First-principles data

- Ba<sub>2</sub>La<sub>2</sub>Zn<sub>13</sub> (R-3m, rhombohedral): r²SCAN+rVV10 bulk modulus 54 GPa
- CuTi<sub>8</sub>Sn<sub>7</sub>F<sub>48</sub> (P4/mmm, tetragonal): r2SCAN net moment 0.00 μB per atom
- Zr<sub>31</sub>RuO<sub>64</sub> (P-42m, tetragonal): r2SCAN density 6.09 g/cm³, energy above competing phases 44 meV/atom, cohesive energy 7.41 eV/atom
- Ru3Ga (C2/m): r2SCAN energy of formation -0.08 eV per atom